Simulation summary

At the r²SCAN+rVV10 level, Lu-doped wurtzite GaN with Lu on 16.7% of cation sites ((0001) thin film, in-plane biaxial strain 0%, one Ga40Lu8N48 quasirandom supercell, homogeneous ferroelectric switching along the path through the planar h-BN-like configuration) shows a mean travel of the anions relative to the cations of 1.243 Å and an effective charge of an anion over its travel of -2.99 e.
At the r²SCAN+rVV10 level, the polar Pca2₁ phase of ZrO2 with 18.8 cat.% Ti (cell relaxed to zero stress, single Zr26Ti6O64 SQS, all units switched together via the tetragonal structure) shows a mean travel of the anions relative to the cations of 0.514 Å and an effective charge of an anion over its travel of -1.97 e.
At the r²SCAN+rVV10 level, the polar Pca2₁ phase of Hf0.5Zr0.5O2 with 6.25 cat.% Ge ((001) film, +2% biaxial strain, Hf15Zr15Ge2O64 SQS cell, homogeneous polarization switching via the tetragonal phase) (remark: the tetragonal structure is distorted) shows a mean travel of the anions relative to the cations of 0.418 Å and an effective charge of an anion over its travel of -1.85 e.
According to r²SCAN+rVV10, ZrO2:Ge in the polar orthorhombic phase at 6.25% cation substitution, the dopants filling adjacent (010) cation planes in turn (stress-free Zr30Ge2O64 supercell, uniform polarization switching with interchange of the polar and nonpolar layers) has a mean travel of the anions relative to the cations of 0.456 Å and an effective charge of an anion over its travel of -1.95 e.
According to r²SCAN+rVV10, the polar Pca2₁ phase of HfO2 with 6.25 cat.% Ti ((111) film, -3% biaxial strain, Hf30Ti2O64 SQS cell, homogeneous polarization switching via Pbcm with O crossing the cation planes) has a mean travel of the anions relative to the cations of 0.638 Å and an effective charge of an anion over its travel of -2.03 e.
According to r²SCAN+rVV10, ZrO2 (polar orthorhombic Pca2₁) doped with Zn on 3.12% of the cation sublattice and charge-balanced by vacancies on 1.56% of O sites (cell relaxed to zero stress, single Zr31ZnO63 SQS, all units switched together via the tetragonal structure) has a mean travel of the anions relative to the cations of 0.535 Å and an effective charge of an anion over its travel of -1.97 e.
According to r²SCAN+rVV10, polar orthorhombic (Pca21) HfO2 with Ca on 3.12% of the cation sites and compensating vacancies on 1.56% of the O sites ((111) film at +2% biaxial strain, one quasi-random Hf31CaO63 cell, uniform polarization reversal with the polar and spacer layers swapping roles) has a mean travel of the anions relative to the cations of 0.506 Å and an effective charge of an anion over its travel of -1.94 e.
According to r²SCAN+rVV10, the polar Pca2₁ phase of Hf0.5Zr0.5O2 with 6.25 cat.% Ce (uniform switching with polar-spacer interchange, (001) film, ε_biax = 0%, one quasirandom Hf15Zr15Ce2O64 cell) has a mean travel of the anions relative to the cations of 0.558 Å and an effective charge of an anion over its travel of -1.95 e.